Simulation summary

Q: What does r2SCAN meta-GGA give for interstitial O at the Σ27 35.4° asymmetric GB (1 4̄ 1)/(1̄1 4̄ 5) in fcc Ir (site 64 of 123, sorted from most to least stable with an ML potential, 1.06 solute atoms nm⁻²) (remark: not checked against measurements)?
A: The ΔE_seg (reference: solute at its most stable site in bulk Ir, negative = favourable) is -0.54 eV.